Computed values

[r²SCAN+rVV10] α-quartz SiO2(10-10) with 7.6 vicinal silanols per nm², etch step (*O)SiF3 + HF(g) + NH3(g) → *OH + NH3(g) + SiF4(g) (HF breaking the last Si-O back bond, with NH3 as the proton's relay; once the site has reacted with 2 HF), 1.31 nm² cell (remark: this method missed its lab check on barriers; a higher saddle may lie on the way): ETS (relative to separated reactants) = -0.42 eV, transition-state energy relative to the adsorbed products = 0.83 eV
[r²SCAN+rVV10] otherwise H-covered Si0.5Ge0.5(001)-2×1, band of the symmetric Ge-H stretch of GeH3 bonded to Si (2 modes per cell) at the reacting site after the step Ge2H6(g) → GeH3* + GeH3* (at the two atoms of one dimer (bare Si and bare Si)), 2.5 nm² cell (remark: the product may have lower forms): harmonic frequency ω of the band's lowest-frequency mode = 2115 1/cm, harmonic wave number of the uppermost mode in the band = 2120 1/cm
[LAK on r²SCAN geometries] gallium zinc oxide (amorphous, 1 Ga per 2 Zn), Ga atom (with a share of the trapped electrons; neighbours O at 1.83, 1.85 and 1.88 Å; nearest metal Zn at 2.70 Å; 1.62 Å from the defect) at an O vacancy (charge 0; the missing O was bonded to 1 Ga and 2 Zn; nearest metals Zn at 1.6 Å, Zn at 1.6 Å, Ga at 1.6 Å, Zn at 3.3 Å and Zn at 3.4 Å) (remark: such values missed their lab check; a learned potential made the glass; the sign means little, as η is near 1): ⁷¹Ga quadrupole coupling constant (C_Q) = 5.5 MHz, quadrupole asymmetry parameter η = 0.94
[r²SCAN ΔSCF on HSE06 geometries] amorphous HfO2/amorphous InGaZn4O7 heterostructure, O atom (bonded to 1 Ga at 1.83 Å and 2 Hf at 2.16 to 2.25 Å; 3.1 Å from the defect's centre; 0.8 Å into the amorphous HfO2 from the interface) at In on Hf's site (charge -1; 0.6 Å into the amorphous HfO2 from the interface) in a stack (remark: atoms' shifts narrowly missed their lab check; one small model of the interface): ΔEB(O 1s) relative to the same atom in the defect-free system = -0.11 eV